Calculated properties

Q: What does DFT (PBE) give for Fe2Se4Zn (Fd-3m, #227) (ferromagnetically ordered)?
A: The mean atomic volume is 19.1 Å^3/atom.

Task: estimate the DFT (PBEsol) result for As5In6P (Cm, #8) (-3% biaxial strain parallel to (100)).
Answer: mean atomic volume 26.9 Å^3/atom